Al_In + F near the interface of amorphous HfO2 on amorphous In2O3, a-In2O3 side of interface 1, d = 0.3 Å by r²SCAN (remark: one site in one model; the passivant doesn't stay bonded at the defect; not checked against measurements) → Eb (positive if bound) vs. interstitial F 5.8 Å into amorphous In2O3, EF at mid-gap of amorphous In2O3 -0.26 eV, F binding energy relative to interstitial F 5.8 Å into a-In2O3, positive if bound, EF at the CBM of a-In2O3 -0.26 eV